With r²SCAN, we obtain for monoclinic Al2CaNi4Y2 (C2/m) a mean net atomic charge of Ca from Bader analysis of 1.36 e, a mean net atomic charge of Y from Bader analysis of 1.53 e, a mean net atomic charge of Ni from Bader analysis of -1.63 e and a mean net atomic charge of Al from Bader analysis of 1.04 e.